In experiments on BN (cubic, F-43m), the electron affinity is -0.3 eV.
Task: estimate the HSE06 result for a two-dimensional crystal of r-BN (#160) (1 layer thick).
Answer: CBM depth below vacuum 1.0 eV

Task: estimate the SCAN result for the W$_3$Ge$_2$Si$_4$ (010) surface (#12) (slab thickness = 9.1 Å).
Answer: DOS near E$_F$ (about ±0.2 eV) 0.505 states/eV per atom

Task: estimate the r2SCAN result for the (100) surface of SnPb2Se2Te (Immm) (6.5 Å film).
Answer: calculated band gap 0.0 eV

Q: What does HSE06@PBE give for GeSiP2 (Cm)?
A: The calculated lowest direct bandgap is 0.866 eV.

Task: estimate the PBE result for MgZnSi2N4 (Pc).
Answer: average volume per atom 11 Å3/atom

Q: What does HSEsol give for a two-dimensional crystal of Pb$_4$S$_3$O?
A: The ionization potential is 4.4 eV.

When InP (F-43m) is measured, the band gap is 1.34 eV (298 K).
Q: What does r2SCAN give for zinc-blende InP (F-43m)?
A: The calculated band gap is 1.1 eV.

Task: estimate the PBE0@PBE result for a two-dimensional crystal of Hf$_2$S$_3$Se (#8) (2-layer-thick film).
Answer: calculated band gap 2.4 eV

Task: estimate the rev-vdW-DF2 result for GeBi$_2$SeTe$_3$ (#160).
Answer: heat of formation 0.0 eV atom⁻¹

Q: What does HSE06+D3(BJ) give for a sheet of BiSbSe3 (R3m) (2 layers) (remark: doubtful)?
A: The ionization potential is 5.7 eV.

Q: What does SCAN give for NaRbF$_2$ (#123) (remark: doubtful: it includes the strain energy of another functional's geometry)?
A: The mixing energy relative to NaF and RbF in the Fm$\bar{3}$m structure is 168.1 meV atom⁻¹.

Task: estimate the LDA result for the (0001) surface of ScInO3 (R-3) (9.5 Å film).
Answer: CBM depth below vacuum 3.7 eV